First-principles data

Task: estimate the r2SCAN+D3(BJ) result for CuCN (P6mm, no. 183) (cell parameters taken from AuCN).
Answer: average nearest-neighbor distance ⟨d_NN⟩ 1.432 Å

Q: What does r2SCAN meta-GGA give for Sc₂S₂O₆ClF (Pm, no. 6) (cell parameters taken from Sc₂Se₂O₆ClF)?
A: The average nearest-neighbor distance ⟨d_NN⟩ is 1.722 Å and the ⟨d_NN⟩ (S site, 3-fold coordination) is 1.551 Å.